DFT results

DD-PBE0 on r2SCAN geometries gives an added gallium atom in amorphous SiOₓ at x = 1.5 (mean over cells' lowest sites) (remark: not checked against measurements; the glass is a bond-switching model) an ε(0/+) − E_v of 3.54 eV. HSE06 predicts that interstitial Se inside the layer in free-standing monolayer GaSe (remark: the defect holds the carrier little better than the perfect sheet does; such values missed their lab check) has an ε(+/2+) − E_v of -0.16 eV, an E_c − ε(+/2+) of 3.01 eV, an ε(+2/+1) vs. vacuum of -6.48 eV, an ε(0/+) − E_v of -0.12 eV, an E_c − ε(0/+) of 2.96 eV and an ε(+1/0) vs. vacuum of -6.43 eV. r2SCAN+rVV10 gives free-standing 1T-HfS₂ monolayer with Y at the Hf site (remark: depends on the cell's size; such values missed their lab check) an ε(0/+) − E_v of -0.64 eV, an E_c − ε(0/+) of 2.27 eV and an ε(+1/0) vs. vacuum of -7.35 eV. DD-RSH-CAM gives a lithium interstitial defect (Liᵢ) in cubic scandium sesquioxide (remark: a lower state may be missing; the carriers may be the host's own; the host's gap may be too wide; this method missed its lab check) an ε(0/+) − E_v of 6.44 eV and an E_c − ε(0/+) of 0.83 eV.